Calculated properties

| crystal | symmetry | theory | magnetic moment [μB per atom] |
|---|---|---|---|
| Hg2Li10S7 | Fmm2 | r2SCAN | 0.00 |